Crystal & Symmetry & Method & Remark & Heat of formation [eV/atom] \\
\hline
orthorhombic Bi2ZnCaBa & Cmc2_1, orthorhombic & r²SCAN+D3(BJ)-ATM+SOC & doubtful: it includes the strain energy of another functional's geometry & -0.9 \\